Calculated properties

When an isolated Cl⁰–Sr⁰ atom pair (lowest-energy state found, with respect to the isolated atoms) is calculated with scalar-relativistic r2SCAN (remark: not checked against measurements), the E_int at R = 0.5 Å is 1237.7 eV, the E_int at R = 0.6 Å is 707.3 eV, the E_int at R = 0.7 Å is 442.8 eV, the E_int at R = 0.8 Å is 291.4 eV, the E_int at R = 0.9 Å is 194.6 eV and the E_int at R = 1 Å is 129.1 eV.
We ran scalar-relativistic MP2 on an isolated Mn⁰–Pt⁰ atom pair (lowest-energy state found, with respect to the isolated atoms) (remark: not checked against measurements; lacks spin-orbit coupling, which matters here) and found that its E_int at R = 1 Å is 146.6 eV, its E_int at R = 1.1 Å is 89.02 eV, its E_int at R = 1.2 Å is 53.68 eV, its E_int at R = 1.3 Å is 32.12 eV, its E_int at R = 1.5 Å is 11.32 eV and its E_int at R = 1.6 Å is 6.970 eV.
We ran scalar-relativistic ωB97M-V on an isolated Ne⁰–Sc⁰ atom pair (lowest-energy state found, with respect to the isolated atoms) (remark: not checked against measurements) and found that its E_int at R = 0.4 Å is 967.2 eV, its E_int at R = 0.45 Å is 712.4 eV, its E_int at R = 0.5 Å is 519.7 eV, its E_int at R = 0.6 Å is 285.2 eV, its E_int at R = 0.7 Å is 167.5 eV and its E_int at R = 0.8 Å is 105.6 eV.
When an isolated Zr⁰–Nb⁰ atom pair (lowest-energy state found, with respect to the isolated atoms) is calculated with scalar-relativistic LDA (remark: not checked against measurements), the E_int at R = 1.3 Å is 39.75 eV, the E_int at R = 1.4 Å is 21.61 eV, the E_int at R = 1.5 Å is 10.14 eV, the E_int at R = 1.6 Å is 3.064 eV, the E_int at R = 1.8 Å is -3.667 eV and the E_int at R = 2 Å is -5.596 eV.
We ran scalar-relativistic Hartree-Fock on an isolated F⁰–La⁰ atom pair (lowest-energy state found, with respect to the isolated atoms) (remark: not checked against measurements) and found that its E_int at R = 1.2 Å is 23.78 eV, its E_int at R = 1.3 Å is 13.10 eV, its E_int at R = 1.4 Å is 6.367 eV, its E_int at R = 1.5 Å is 2.007 eV and its E_int at R = 1.6 Å is -0.849 eV.
We ran scalar-relativistic LDA on an isolated pair of neutral Mn and I atoms (lowest electronic state found, relative to the separate atoms) (remark: not checked against measurements) and found that its E_int at R = 0.7 Å is 641.6 eV, its E_int at R = 0.8 Å is 397.6 eV, its E_int at R = 0.9 Å is 254.9 eV, its E_int at R = 1 Å is 164.6 eV, its E_int at R = 1.1 Å is 104.7 eV and its E_int at R = 1.2 Å is 68.24 eV.
When an isolated F⁰–Ga⁰ atom pair (lowest-energy state found, with respect to the isolated atoms) is calculated with scalar-relativistic MP2 (remark: not checked against measurements), the E_int at R = 1 Å is 34.80 eV, the E_int at R = 1.1 Å is 17.03 eV, the E_int at R = 1.2 Å is 6.524 eV, the E_int at R = 1.3 Å is 0.419 eV, the E_int at R = 1.4 Å is -3.046 eV and the E_int at R = 1.5 Å is -4.937 eV.
We ran scalar-relativistic LDA on an isolated Te⁰–La⁰ atom pair (lowest-energy state found, with respect to the isolated atoms) (remark: not checked against measurements) and found that its E_int at R = 2.4 Å is -4.673 eV.
We ran scalar-relativistic ωB97M-V on an isolated Fe⁰–Rb⁰ atom pair (lowest-energy state found, with respect to the isolated atoms) (remark: not checked against measurements) and found that its E_int at R = 2 Å is 1.926 eV, its E_int at R = 2.2 Å is 0.828 eV, its E_int at R = 2.4 Å is 0.223 eV and its E_int at R = 2.6 Å is -0.126 eV.
When an isolated Sb⁰–Hf⁰ atom pair (lowest-energy state found, with respect to the isolated atoms) is calculated with scalar-relativistic MP2 (remark: not checked against measurements; lacks spin-orbit coupling, which matters here), the E_int at R = 1.1 Å is 182.7 eV, the E_int at R = 1.2 Å is 120.3 eV, the E_int at R = 1.3 Å is 79.52 eV, the E_int at R = 1.4 Å is 52.71 eV, the E_int at R = 1.5 Å is 34.76 eV and the E_int at R = 1.6 Å is 22.78 eV.
When an isolated pair of neutral Na and Ca atoms (lowest electronic state found, relative to the separate atoms) is calculated with scalar-relativistic MP2 (remark: not checked against measurements), the E_int at R = 1.5 Å is 11.46 eV, the E_int at R = 1.6 Å is 8.587 eV, the E_int at R = 1.8 Å is 5.264 eV, the E_int at R = 2 Å is 3.484 eV, the E_int at R = 2.2 Å is 2.331 eV and the E_int at R = 2.4 Å is 1.503 eV.
When an isolated V⁰–Pt⁰ atom pair (lowest-energy state found, with respect to the isolated atoms) is calculated with scalar-relativistic CCSD(T) (remark: not checked against measurements; lacks spin-orbit coupling, which matters here), the E_int at R = 1 Å is 142.5 eV, the E_int at R = 1.1 Å is 86.03 eV, the E_int at R = 1.2 Å is 51.42 eV, the E_int at R = 1.3 Å is 29.54 eV, the E_int at R = 1.4 Å is 16.05 eV and the E_int at R = 1.5 Å is 7.759 eV.
When an isolated Cu⁰–Rh⁰ atom pair (lowest-energy state found, with respect to the isolated atoms) is calculated with scalar-relativistic MP2 (remark: not checked against measurements), the E_int at R = 0.3 Å is 8270.8 eV, the E_int at R = 0.35 Å is 5556.3 eV, the E_int at R = 0.4 Å is 3848.0 eV, the E_int at R = 0.45 Å is 2758.5 eV, the E_int at R = 0.6 Å is 1054.1 eV and the E_int at R = 0.7 Å is 577.1 eV.
We ran scalar-relativistic Hartree-Fock on an isolated Ne⁰–Ta⁰ atom pair (lowest-energy state found, with respect to the isolated atoms) (remark: not checked against measurements) and found that its E_int at R = 0.6 Å is 580.3 eV and its E_int at R = 0.7 Å is 328.5 eV.
We ran scalar-relativistic PBE0 on an isolated He⁰–Y⁰ atom pair (lowest-energy state found, with respect to the isolated atoms) (remark: not checked against measurements) and found that its E_int at R = 1.3 Å is 7.145 eV, its E_int at R = 1.4 Å is 4.775 eV, its E_int at R = 1.5 Å is 3.187 eV, its E_int at R = 1.6 Å is 2.140 eV, its E_int at R = 1.8 Å is 1.024 eV and its E_int at R = 2 Å is 0.569 eV.
We ran scalar-relativistic Hartree-Fock on an isolated Cl⁰–Ru⁰ atom pair (lowest-energy state found, with respect to the isolated atoms) (remark: not checked against measurements) and found that its E_int at R = 0.6 Å is 784.5 eV, its E_int at R = 0.7 Å is 478.0 eV, its E_int at R = 0.8 Å is 296.0 eV, its E_int at R = 0.9 Å is 179.7 eV, its E_int at R = 1 Å is 110.5 eV and its E_int at R = 1.1 Å is 69.53 eV.
We ran scalar-relativistic CCSD(T) on an isolated F⁰–Br⁰ atom pair (lowest-energy state found, with respect to the isolated atoms) (remark: not checked against measurements) and found that its E_int at R = 0.15 Å is 10464.2 eV, its E_int at R = 0.2 Å is 6060.3 eV, its E_int at R = 0.25 Å is 3889.7 eV, its E_int at R = 0.3 Å is 2562.6 eV, its E_int at R = 0.35 Å is 1740.5 eV and its E_int at R = 0.4 Å is 1218.8 eV.
When an isolated He⁰–Bi⁰ atom pair (lowest-energy state found, with respect to the isolated atoms) is calculated with scalar-relativistic CCSD(T) (remark: not checked against measurements), the E_int at R = 0.35 Å is 779.5 eV, the E_int at R = 0.4 Å is 554.0 eV, the E_int at R = 0.45 Å is 403.1 eV and the E_int at R = 0.5 Å is 300.0 eV.
We ran scalar-relativistic MP2 on an isolated H⁰–As⁰ atom pair (lowest-energy state found, with respect to the isolated atoms) (remark: not checked against measurements) and found that its E_int at R = 1.2 Å is -1.100 eV and its E_int at R = 1.3 Å is -2.011 eV.
We ran scalar-relativistic PBE0 on an isolated Cl⁰–Ga⁰ atom pair (lowest-energy state found, with respect to the isolated atoms) (remark: not checked against measurements) and found that its E_int at R = 1.8 Å is -2.992 eV and its E_int at R = 2 Å is -4.458 eV.
When an isolated Tc⁰–In⁰ atom pair (lowest-energy state found, with respect to the isolated atoms) is calculated with scalar-relativistic PBE0 (remark: not checked against measurements), the E_int at R = 0.35 Å is 8331.7 eV, the E_int at R = 0.4 Å is 5710.0 eV, the E_int at R = 0.45 Å is 4083.2 eV, the E_int at R = 0.5 Å is 3024.8 eV, the E_int at R = 0.6 Å is 1733.5 eV and the E_int at R = 0.7 Å is 1003.6 eV.
We ran scalar-relativistic ωB97M-V on an isolated pair of neutral F and Re atoms (lowest electronic state found, relative to the separate atoms) (remark: not checked against measurements) and found that its E_int at R = 0.5 Å is 985.2 eV, its E_int at R = 0.6 Å is 532.8 eV and its E_int at R = 0.7 Å is 293.7 eV.
We ran scalar-relativistic LDA on an isolated H⁰–I⁰ atom pair (lowest-energy state found, with respect to the isolated atoms) (remark: not checked against measurements) and found that its E_int at R = 0.25 Å is 698.5 eV, its E_int at R = 0.3 Å is 469.4 eV, its E_int at R = 0.35 Å is 324.4 eV, its E_int at R = 0.4 Å is 230.6 eV, its E_int at R = 0.45 Å is 168.6 eV and its E_int at R = 0.5 Å is 126.2 eV.
We ran scalar-relativistic PBE0 on an isolated Ir⁰–Hg⁰ atom pair (lowest-energy state found, with respect to the isolated atoms) (remark: not checked against measurements; lacks spin-orbit coupling, which matters here) and found that its E_int at R = 1.2 Å is 143.2 eV, its E_int at R = 1.3 Å is 93.27 eV, its E_int at R = 1.4 Å is 60.89 eV, its E_int at R = 1.5 Å is 39.79 eV, its E_int at R = 1.6 Å is 25.87 eV and its E_int at R = 1.8 Å is 10.57 eV.